{"compound": "C at the coincidence interface of Mo(110) with O-terminated α-quartz SiO2(0001)", "system": "substituting on the most compressed Mo site, one solute atom per 1.19 nm², matched at 17:6 surface cells, rotated by 4.7°, SiO2 strained by -0.9% and -4.3%", "method": "r²SCAN", "remark": "not checked against measurements; an idealized interface, with no sites tried inside the SiO2; the partner has distorted; the solute relaxes over 1 Å off that site", "solute segregation energy, referenced to an interstitial site in bulk Mo (negative values favour segregation) [eV]": -1.36}
{"compound": "B at the coincidence boundary between Mo (110) and 3C-SiC (111) terminated by Si", "system": "one solute atom per 0.84 nm², matched at 6:5 surface cells, rotated by 19.5°, SiC strained by 2.3% and 0.2%", "method": "r²SCAN", "remark": "not checked against measurements; an idealized interface, with no sites tried inside the SiC", "min E_seg vs. interstitial solute in bulk Mo (E_seg < 0: segregation favored) [eV]": -2.12}
{"compound": "O solute atom at the Σ9 (114) symmetric tilt grain boundary about the [1-10] axis in body-centred cubic Mo", "system": "most stable interstitial site, one solute atom per 0.84 nm²", "method": "r²SCAN", "remark": "this method missed its lab check", "solute segregation energy, referenced to an interstitial site in bulk Mo (negative values favour segregation) [eV]": -2.42}
{"compound": "B at the coincidence-site interface joining Mo(001) to TiN(001)", "system": "one solute atom per 0.79 nm², matched at 8:9 surface cells, rotated by 45°, TiN strained by -0.7% and -0.7%", "method": "PBEsol", "remark": "not checked against measurements; an idealized interface, with no sites tried inside the TiN", "min E_seg vs. interstitial solute in bulk Mo (E_seg < 0: segregation favored) [eV]": -2.89}